- clean (0001) facet of Ru, reaction Ru(tmm)(CO)3 → C7H5O3Ru* + H* (by C-H scission; Ru(tmm)(CO)3 = tricarbonyl(trimethylenemethane)ruthenium) at a full inhibitor layer of pinacolborane (bound by HBpin → BC6H12O2* + ½ H2; 2.5 per nm²), lateral cell area 1.57 nm², under 10 Pa of gas: transition-state theory on r2SCAN+rVV10 (remark: not checked against measurements; assumes that the H is carried off; from a constrained structure, not a true saddle; the inhibitors move aside, over an unknown barrier; the top may be a constrained point on the way into the layer; with estimated vibrations) common logarithm of the net per-site reaction rate in s⁻¹ at 150 °C, competition from other reactions ignored -16.3, common logarithm of the net per-site reaction rate in s⁻¹ at 250 °C, competition from other reactions ignored -13.5, common logarithm of the net per-site reaction rate in s⁻¹ at 350 °C, competition from other reactions ignored -11.6
- hydroxylated monoclinic HfO2(-111), with 2.3 terminal OH and 2.3 bridging OH per nm², reaction [C6H6N]* + HfCl4 → Cl* + [C6H6N]HfCl3 at a full inhibitor layer of aniline (bound by aniline + OH* → C6H6N* + H2O; 4.6 per nm²), 1.31 nm² cell: r2SCAN+rVV10 (remark: not checked against measurements; a higher saddle may lie on the way; an unconfirmed saddle) transition-state energy relative to the separated reactants 2.33 eV, activation energy E_a referenced to the adsorbed state 2.70 eV